First-principles data

LiPtIn2 (space group Fm-3m), neutral Li-on-In antisite, 32-atom cell | DFT-PBE | density of states within about 0.4 eV of the Fermi energy: 0.268 states/eV per atom
MoSiC2 (space group P3m1), neutral Mo vacancy (site 1 of 2), 32-atom cell | DFT (r2SCAN) | density of states within about 0.4 eV of the Fermi energy: 0.405 states/eV per atom
anti-Th3P4-type La4Bi3 | DFT-PBE | density of states within about 0.4 eV of the Fermi energy: 1.032 states/eV per atom
orthorhombic zirconium ruthenium phosphide, Hf incorporated on the Zr sublattice, 25% Hf substitution | TPSS | density of states within about 0.4 eV of the Fermi energy: 0.537 states/eV per atom
tetragonal Ti2Cd (space group I4/mmm) | DFT-PBE | density of states within about 0.4 eV of the Fermi energy: 0.791 states/eV per atom
tetragonal Sn2CSi (space group P-4m2) | DFT-PBEsol | density of states within about 0.4 eV of the Fermi energy: 0.144 states/eV per atom
SnGeSe4 (space group P-3m1), neutral Se vacancy (next to 3 Ge), 24-atom cell | r2SCAN+D3(BJ) | density of states within about 0.4 eV of the Fermi energy: 0.215 states/eV per atom
hexagonal manganese(II) telluride (space group P63/mmc) | DFT-PBEsol | density of states within about 0.4 eV of the Fermi energy: 0.410 states/eV per atom | degree of spin polarisation around E_F: 2.45 % | largest on-site spin moment: 3.831 Bohr magnetons [measured: ordered moment = 5 μB (NiAs type, for Mn)]